PBEsol on r²SCAN+rVV10 geometries predicts that TiO2 with a rutile-type crystal structure ((101) film strained 25% of the way to the lattice of SnO2, space group P1, the ideal rutile cell's axes) (remark: this method missed its lab check; its symmetry isn't settled) has an optical permittivity along a of 7.20, an optical permittivity along b of 7.21 and an optical permittivity along c of 8.82.
PBEsol on r²SCAN+rVV10 geometries gives Hf-alloyed anatase TiO2 with 1 Hf on the Ti sublattice per 8 formula units ((001) film at +2% biaxial strain, space group P2, the ideal anatase cell's axes a ≤ b) (remark: this method missed its lab check) an optical permittivity along a of 6.37, an optical permittivity along b of 6.37 and an optical permittivity along c of 5.98.
PBEsol on r²SCAN+rVV10 geometries predicts that perovskite-phase SrTiO3 with Ba occupying 4 of the Sr sites in 8 formula units (one quasi-random cell, (001) film clamped to the lattice of SrRuO3, space group P42mc, pseudocubic axes a ≤ b) (remark: this method missed its lab check; for one orientation of the dopants) has an optical permittivity along a of 6.34, an optical permittivity along b of 6.34 and an optical permittivity along c of 5.71.
GGA-PBEsol predicts that anatase TiO2 with 1 Ca for Ti and 1 O vacancy in 8 formula units (lowest arrangement found, stress-free, space group Cm, the ideal anatase cell's axes a ≤ b) (remark: the same calculation in PBEsol on the r2SCAN+rVV10 structure missed its lab check; the anatase cell is probably only metastable) has an optical permittivity along a of 6.00, an optical permittivity along b of 5.27 and an optical permittivity along c of 5.54.
GGA-PBEsol gives a (111)-stacked superlattice of perovskite-structured SrTiO3 and LaScO3 (3 and 1 cation planes in turn, stress-free, space group P1, pseudocubic axes a ≤ b ≤ c) (remark: the same calculation in PBEsol on the r2SCAN+rVV10 structure missed its lab check) an optical permittivity along a of 5.71, an optical permittivity along b of 5.76 and an optical permittivity along c of 5.72.
PBEsol on r²SCAN+rVV10 geometries gives perovskite KNbO3 (stress-free, space group R3m, pseudocubic axes a ≤ b ≤ c) (remark: this method missed its lab check; one mode may be slightly unstable) an optical permittivity along a of 5.51, an optical permittivity along b of 5.52 and an optical permittivity along c of 5.52.
GGA-PBEsol predicts that Ruddlesden-Popper Sr2TiO4 ((001) film clamped to the lattice of SrRuO3, space group I4/mmm, the ideal Ruddlesden-Popper cell's axes a ≤ b) (remark: the same calculation in PBEsol on the r2SCAN+rVV10 structure missed its lab check) has an optical permittivity along a of 5.11, an optical permittivity along b of 5.11 and an optical permittivity along c of 4.84.
PBEsol on r²SCAN+rVV10 geometries gives rutile-type TiO2 with 1 substitutional Mg on the Ti sublattice and 1 vacancy on the O sublattice per 8-formula-unit cell (lowest arrangement found, (101) film clamped to the lattice of MoO2, space group P1, the ideal rutile cell's axes) (remark: this method missed its lab check; for one orientation of the dopants) an optical permittivity along a of 5.59, an optical permittivity along b of 5.70 and an optical permittivity along c of 6.66.
DFT-LDA gives anatase TiO2 with 1 Al for Ti and 1 F for O in 8 formula units (lowest arrangement found, stress-free, space group Cm, the ideal anatase cell's axes a ≤ b) (remark: the same calculation in PBEsol on the r2SCAN+rVV10 structure missed its lab check) an optical permittivity along a of 6.07, an optical permittivity along b of 6.28 and an optical permittivity along c of 5.59.
PBEsol on r²SCAN+rVV10 geometries gives a rutile cell of 8 TiO2 formula units with 1 Ti replaced with Al and 1 Li inserted interstitially (lowest arrangement found, stress-free, space group P1, the ideal rutile cell's axes a ≤ b) (remark: this method missed its lab check) an optical permittivity along a of 6.24, an optical permittivity along b of 6.38 and an optical permittivity along c of 7.49.
GGA-PBEsol gives perovskite-phase SrTiO3 with Zr occupying 2 of the Ti sites in 8 formula units (one quasi-random cell, stress-free, space group Cc, pseudocubic axes a ≤ b ≤ c) (remark: the same calculation in PBEsol on the r2SCAN+rVV10 structure missed its lab check) an optical permittivity along a of 5.64, an optical permittivity along b of 5.64 and an optical permittivity along c of 5.35.
GGA-PBEsol gives perovskite SrTiO3 with 1 In for Ti and 1 F for O in 4 formula units (lowest arrangement found, stress-free, space group P1, pseudocubic axes a ≤ b ≤ c) (remark: the same calculation in PBEsol on the r2SCAN+rVV10 structure missed its lab check) an optical permittivity along a of 5.31, an optical permittivity along b of 5.12 and an optical permittivity along c of 4.84.
DFT-LDA gives Ruddlesden-Popper Sr3Ti2O7 with 2 Hf for Ti in 2 formula units (lowest arrangement found, stress-free, space group Cc, the ideal Ruddlesden-Popper cell's axes a ≤ b) (remark: the same calculation in PBEsol on the r2SCAN+rVV10 structure missed its lab check) an optical permittivity along a of 4.79, an optical permittivity along b of 4.79 and an optical permittivity along c of 4.73.
PBEsol on r²SCAN+rVV10 geometries predicts that Si-alloyed anatase TiO2 with 1 Si on the Ti sublattice per 8 formula units ((001) film at 0% biaxial strain, space group P-42m, the ideal anatase cell's axes a ≤ b) (remark: this method missed its lab check) has an optical permittivity along a of 6.41, an optical permittivity along b of 6.41 and an optical permittivity along c of 6.04.
PBEsol on r²SCAN+rVV10 geometries predicts that erbium-doped TiO2 anatase (2 Er in place of titanium and 1 vacant oxygen site in 12 formula units) (lowest arrangement found, stress-free, space group P1, the ideal anatase cell's axes a ≤ b) (remark: this method missed its lab check) has an optical permittivity along a of 5.85, an optical permittivity along b of 5.34 and an optical permittivity along c of 5.36.
GGA-PBEsol gives perovskite BaZrO3 with 6 Ca for Ba in 8 formula units (one quasi-random cell, stress-free, space group P42mc, pseudocubic axes a ≤ b ≤ c) (remark: the same calculation in PBEsol on the r2SCAN+rVV10 structure missed its lab check) an optical permittivity along a of 4.79, an optical permittivity along b of 4.74 and an optical permittivity along c of 4.74.